formula  case  theory  remark  result
amorphous In-Zn-O with In:Zn = 5:1  O atom (bonded to 4 In; 3.22 Å from the defect) at an O vacancy holding two H (charge +2; as one H on metal and a hydroxyl; the missing O was bonded to 2 In and 1 Zn; nearest metals Zn at 1.8 Å, In at 2.2 Å, In at 2.5 Å, In at 3.4 Å and In at 3.4 Å)  HSE06 on r2SCAN geometries  such values missed their lab check; a learned potential made the glass  nuclear quadrupole coupling constant C_Q of ¹⁷O 1.81 MHz
amorphous Ga-Zn-O with Ga:Zn = 2:1  O atom (bonded to 2 Ga and 2 Zn; 3.77 Å from the defect) at an O vacancy (charge +2; the missing O was bonded to 2 Ga and 1 Zn; nearest metals Zn at 1.9 Å, Ga at 1.9 Å, Ga at 3.0 Å, Zn at 3.3 Å and Ga at 3.5 Å)  LAK on r2SCAN geometries  such values missed their lab check; a learned potential made the glass  nuclear quadrupole coupling constant C_Q of ¹⁷O -2.17 MHz
amorphous Ga-Zn-O with Ga:Zn = 1:2  O atom (bonded to 1 Ga and 2 Zn at 1.80 to 1.91 Å), quenched, defect-free, sample ID 5  DFT-r2SCAN  such values missed their lab check; a learned potential made the glass; the sign means little, as η is near 1  nuclear quadrupole coupling constant C_Q of ¹⁷O 5.27 MHz; electric field gradient asymmetry parameter 0.91
amorphous Ga-Zn-O with Ga:Zn = 1:5  O atom (bonded to 1 Ga and 3 Zn; 2.74 Å from the defect) at an O vacancy holding one H (charge +1; as H on metal; the missing O was bonded to 4 Zn; nearest metals Zn at 1.9 Å, Zn at 2.0 Å, Zn at 2.0 Å, Zn at 2.4 Å and Zn at 3.1 Å)  DFT-r2SCAN  such values missed their lab check; a learned potential made the glass; the sign means little, as η is near 1  nuclear quadrupole coupling constant C_Q of ¹⁷O -2.16 MHz; electric field gradient asymmetry parameter 0.97
amorphous In-Ga-O with In:Ga = 1:2  O atom (bonded to 2 In and 2 Ga; to 1 In and 2 Ga without the defect; 3.24 Å from the defect) at an O vacancy (charge 0; the missing O was bonded to 2 In and 1 Ga; nearest metals Ga at 1.6 Å, In at 1.7 Å, In at 2.7 Å, In at 2.9 Å and Ga at 3.4 Å)  DFT-r2SCAN  such values missed their lab check; a learned potential made the glass; the sign means little, as η is near 1  nuclear quadrupole coupling constant C_Q of ¹⁷O -3.03 MHz; electric field gradient asymmetry parameter 0.90
non-crystalline In–Ga–Zn oxide with [In]:[Ga]:[Zn] = 1:3:6  O atom (bonded to 3 Ga; 2.65 Å from the defect) at an O vacancy holding one H (charge -1; as H on metal; the missing O was bonded to 1 In, 1 Ga and 2 Zn; nearest metals Zn at 1.9 Å, Zn at 2.0 Å, Ga at 2.0 Å, In at 2.2 Å and Zn at 2.8 Å)  HSE06 on r2SCAN geometries  such values missed their lab check; a learned potential made the glass; it may ionize in a larger cell; metals trap two of the electrons, and in HSE06 such forms are almost never as stable as charge +1  nuclear quadrupole coupling constant C_Q of ¹⁷O 4.90 MHz
amorphous In-Zn oxide (In:Zn = 1:1)  O atom (bonded to 1 In and 2 Zn; 2.84 Å from the defect) at an O vacancy holding one H (charge +1; as H on metal; the missing O was bonded to 1 In and 3 Zn; nearest metals In at 1.8 Å, Zn at 2.1 Å, Zn at 2.3 Å, Zn at 3.1 Å and Zn at 3.3 Å)  HSE06 on r2SCAN geometries  such values missed their lab check; a learned potential made the glass; includes a lasting rearrangement of the glass  nuclear quadrupole coupling constant C_Q of ¹⁷O 3.64 MHz
non-crystalline In–Ga–Zn oxide with [In]:[Ga]:[Zn] = 2:1:3  O atom (bonded to 3 In and 1 Zn at 1.94 to 2.44 Å), quenched, defect-free, sample ID 7  HSE06 on r2SCAN geometries  such values missed their lab check; a learned potential made the glass  nuclear quadrupole coupling constant C_Q of ¹⁷O 4.45 MHz
amorphous Ga-Zn oxide (Ga:Zn = 5:1)  O atom (bonded to 3 Ga at 1.86 to 1.97 Å), defect-free, quenched sample 3  HSE06 on r2SCAN geometries  such values missed their lab check; a learned potential made the glass  nuclear quadrupole coupling constant C_Q of ¹⁷O 5.38 MHz
amorphous In-Ga-O with In:Ga = 2:1  O atom (bonded to 4 In; to 3 In and 1 Ga without the defect; 3.23 Å from the defect) at interstitial H (charge -1; as a hydroxyl; nearest metals In at 2.4 Å, Ga at 2.4 Å, In at 2.6 Å, In at 2.6 Å and In at 3.1 Å)  LAK on r2SCAN geometries  such values missed their lab check; a learned potential made the glass; metals trap two of the electrons, and in HSE06 such forms are almost never as stable as charge +1; includes a lasting rearrangement of the glass; the sign means little, as η is near 1  nuclear quadrupole coupling constant C_Q of ¹⁷O 2.55 MHz
non-crystalline In–Ga–Zn oxide with [In]:[Ga]:[Zn] = 1:2:1  O atom (bonded to 1 In and 2 Ga; to 1 In, 2 Ga and 1 Zn without the defect; 2.33 Å from the defect) at an O vacancy (charge 0; the missing O was bonded to 1 In and 2 Ga; nearest metals Ga at 1.4 Å, Ga at 1.5 Å, In at 3.3 Å, In at 3.4 Å and Ga at 3.5 Å)  HSE06 on r2SCAN geometries  such values missed their lab check; a learned potential made the glass; includes a lasting rearrangement of the glass  nuclear quadrupole coupling constant C_Q of ¹⁷O -3.35 MHz
amorphous InGaZnO4 (cooled at 270 K/ps)  O atom (bonded to 3 In and 1 Ga; 3.03 Å from the defect) at an O vacancy with one H 4.0 Å away (charge -1; as H on metal; the missing O was bonded to 2 In and 1 Ga; the metals nearest to the vacant site are Zn at 1.7 Å, In at 2.0 Å, In at 2.5 Å, Zn at 3.0 Å and Ga at 3.5 Å)  HSE06 on r2SCAN geometries  such values missed their lab check; a learned potential made the glass; it may ionize in a larger cell; metals trap two of the electrons, and in HSE06 such forms are almost never as stable as charge +1  nuclear quadrupole coupling constant C_Q of ¹⁷O -2.50 MHz